Simulation summary

* orthorhombic F4H4MgSrZn2 in Cmmm: HSE06 (remark: doubtful: the cell and its end members may not have kept one structure) energy of mixing from SrMgZn2F8 and SrMgZn2H8 in the Cmmm structure -9.360 meV/atom
* orthorhombic FH7MgSrZn2 in Amm2: r2SCAN (remark: doubtful: the cell and its end members may not have kept one structure) energy of mixing from SrMgZn2F8 and SrMgZn2H8 in the Cmmm structure -10.58 meV/atom